Simulation summary

compound & case & method & minimum bond length from adsorbed-species carbon to surface ruthenium [angstrom] & minimum bond length from adsorbed-species oxygen to surface ruthenium [angstrom] & adsorbate C–H bond length [angstrom] & adsorbate C–O bond length [angstrom] & adsorbate O–H bond length [angstrom] \\
\hline
CHOH on O-precovered Ru(0001) (5.9 O/nm²) & slab cell with a surface area of 1.02 nm² & rev-vdW-DF2 & 2.04 & 2.24 & 1.10 & 1.45 & 0.98 \\